Calculated properties

HSE06 hybrid DFT predicts that CaHgSe2 in Pmn21 has a theoretical minimum direct band gap of 1.63 eV.
HSE06 hybrid DFT predicts that CrScTeO₆ in No. 150 has a theoretical minimum direct band gap of 4.53 eV, a theoretical density of 5.34 g cm⁻³ and a decomposition energy ΔEd (compound minus competing phases) of 7 meV/atom.
the RPA on the bulk modulus (on r²SCAN's orbitals) gives YV6Sn6 in P6/mmm a bulk modulus K calculated within the RPA of 125 GPa.
HSE06 hybrid DFT predicts that Ti₃Mn₂O₈ in No. 166 has a net magnetization of 0.00 Bohr magnetons per atom.
r²SCAN+rVV10 gives Pd₂S₃ in No. 59 a formation energy per atom of -0.31 eV/atom.
AFQMC on cohesion (with the RPA's size correction) predicts that Li2BeGeS4 in I-42m has an AFQMC atomization energy per atom of 3.953 eV/atom and a correlation fraction of the cohesive energy (E_coh^corr/E_coh) of 34 %.
r²SCAN+rVV10 gives TlDyS2 in R-3m (remark: 4f moments left out) a net magnetization of 0.00 Bohr magnetons per atom.
r2SCAN meta-GGA gives In₂O₅P in No. 2 a theoretical density of 5.64 g cm⁻³, a decomposition energy ΔEd (compound minus competing phases) of -16 meV/atom and a cohesive energy of the solid of 4.90 eV/atom.